Simulation summary

Task: estimate the mBJ result for LuSb2O4Cl (P4/mmm).
Answer: electron band mass 0.33 m_e

Q: What does PBEsol+D3(BJ) give for CaTlO6Cl (P312)?
A: The electron band mass is 0.43 m_e.

Q: What does DFT-LDA give for Hf2SnZrSe8 (P3m1)?
A: The electron band mass is 0.45 m_e.

Q: What does r²SCAN+D3(BJ)-ATM give for Y3Sc2In2N7 (R-3m)?
A: The electron band mass is 0.45 m_e.

Task: estimate the rev-vdW-DF2 result for SnZnSe2 (R3m).
Answer: electron band mass 0.17 m_e

Q: What does r2SCAN meta-GGA give for ZnAl2SnN4 (Pm)?
A: The electron band mass is 0.20 m_e.

Task: estimate the DFT-LDA result for Be2CuGaTe4 (I-42m).
Answer: electron band mass 0.32 m_e

Task: estimate the r2SCAN meta-GGA result for ZnSnPAs (I212121).
Answer: electron band mass 0.06 m_e